PBE run on SnPbCs2Cl6 (P4/mmm, No. 123), shear strain of +0.75% between the [110] and [001] directions finished: average distance from each atom to its closest neighbor = 3.056 Å, shortest Pb nearest-neighbour distance = 2.839 Å, distance from Pb to its farthest first-shell neighbor = 2.884 Å
PBE run on In2AuPtGe2 (R-3m, No. 166), using the PtAuHg2Ge2 cell parameters finished: average distance from each atom to its closest neighbor = 2.732 Å, mean bond length between the In site and its 7 nearest neighbours = 2.960 Å